chlorine at the Σ7 (321)[-111] symmetric tilt grain boundary in fcc copper (1 solute atom per 0.96 nm²) was studied in r2SCAN (remark: not checked against measurements), where its ΔE_seg,FS from substitutional bulk Cu, solute in as-cleaved position, negative if bound equals -3.62 eV.